Calculated properties

Q: What does PW91 give for a Ti2CN(10-10) slab [#166] (film thickness 4.3 Å)?
A: The workfunction is 3.7 eV.

Q: What does PBE give for a sheet of Sn2Ge2S4TeSe3 (remark: doubtful)?
A: The workfunction is 5.4 eV.

Q: What does LDA give for a B4N2AsP(11-20) slab [#160] (film thickness 7.4 Å)?
A: The workfunction is 4.9 eV.

Task: estimate the r2SCAN+D4 result for a (100) film of K2Au3 (ca. 7 Å thick).
Answer: workfunction 3.2 eV

Task: estimate the PBEsol result for the (11-20) surface of CeTiS2 [R-3m] (3.7 Å film).
Answer: workfunction 3.0 eV

Q: What does PBE+D3 give for an AgCuAl2(110) slab [#99] (film thickness 4.0 Å)?
A: The workfunction is 4.3 eV.

Q: What does LDA give for the (100) surface of orthorhombic MnCoSi [Pnma] (8.6 Å film)?
A: The workfunction is 4.0 eV.

Q: What does PBE give for a TaMoN2(11-20) slab [#194] (film thickness 4.4 Å)?
A: The workfunction is 4.0 eV.

Experiment gives NiSi (Pnma) a work function of 4.82 eV.
Task: estimate the PBEsol result for the (001) surface of MnP-type NiSi [Pnma] (11.2 Å film).
Answer: workfunction 4.5 eV

Q: What does vdW-DF2 give for a TiNiSi2(100) slab [#31] (film thickness 5.7 Å)?
A: The workfunction is 4.4 eV.

Task: estimate the PBE result for a WRuO4(010) slab [#65] (film thickness 6.8 Å).
Answer: workfunction 5.6 eV

Task: estimate the PBE result for a (0001) film of indium (approximately 14 Å thick, with Bi on the outermost In sites).
Answer: workfunction 3.9 eV

Q: What does LDA give for a sheet of tantalum diselenide?
A: The workfunction is 5.6 eV.

Task: estimate the PBE result for a (111) film of LiZn (approximately 11 Å thick, with Cd on the outermost Li sites).
Answer: workfunction 3.9 eV

Task: estimate the PBE result for P substituting for O in a sheet of WO2 (7.14% P) (remark: doubtful).
Answer: workfunction 6.8 eV

Task: estimate the r2SCAN result for the (10-10) surface of nickeline (NiAs) [P63/mmc] (12.5 Å film).
Answer: workfunction 5.0 eV

Experimentally, Cu (phase not stated) has a work function of 4.48 eV (mean of literature values, surface cleanliness less certain).
Q: What does PBE give for the (10-10) surface of 4H-Cu [P63/mmc] (8.9 Å film)?
A: The workfunction is 4.6 eV.

Experimentally, NbN (phase not stated) has a work function of 3.92 eV.
Task: estimate the PBE result for a δ′-niobium nitride(10-10) slab (film thickness 10.2 Å).
Answer: workfunction 3.7 eV

Experiment gives MoN (phase not stated) a work function of 5.33 eV (capacitor top electrode material).
Task: estimate the PBE result for a molybdenum mononitride(110) slab [#139] (film thickness 4.0 Å).
Answer: workfunction 3.7 eV

Task: estimate the LDA result for a sheet of 1T-titanium diselenide (1 monolayer).
Answer: workfunction 5.5 eV

Q: What does r2SCAN give for an epsilon-dititanium nitride(001) slab (film thickness 7.6 Å)?
A: The workfunction is 3.1 eV.

Task: estimate the PBEsol result for a germanium triphosphide(10-11) slab [#166] (film thickness 5.1 Å).
Answer: workfunction 4.2 eV

Q: What does PBEsol give for a W2MoSi4Ge2(001) slab [#5] (film thickness 20.1 Å)?
A: The workfunction is 4.5 eV.

Q: What does LDA give for the (001) surface of MoSi2-type Au2Al [I4/mmm] (8.7 Å film)?
A: The workfunction is 5.1 eV.

Task: estimate the LDA result for a gamma′-TiNi3(111) slab (film thickness 4.1 Å).
Answer: workfunction 5.0 eV

Task: estimate the PBEsol result for a CoNiSi2(001) slab [#4] (film thickness 13.3 Å).
Answer: workfunction 4.8 eV

Task: estimate the PBEsol result for the (10-10) surface of Ti3CN2 [P-3m1] (5.2 Å film).
Answer: workfunction 3.5 eV

Task: estimate the r2SCAN result for the (11-20) surface of In2PAs [R-3m] (5.9 Å film).
Answer: workfunction 4.7 eV

Task: estimate the LDA result for a neutral antimony-site vacancy (V_Sb) in a sheet of GeYSbTe4 (simulation box of 28 atoms) (remark: doubtful).
Answer: workfunction 5.5 eV

In experiments on TaN (phase not stated), the work function is 4.3 eV (film, approximate, gate metal).
Q: What does revPBE give for the (10-10) surface of TaN [P-62m] (7.5 Å film)?
A: The workfunction is 4.2 eV.

Task: estimate the PBEsol result for a Ga2InSb3(11-20) slab [#156] (film thickness 6.6 Å) (remark: doubtful).
Answer: workfunction 4.6 eV

Task: estimate the PBEsol result for a HfTiN(010) slab [#65] (film thickness 3.7 Å).
Answer: workfunction 3.8 eV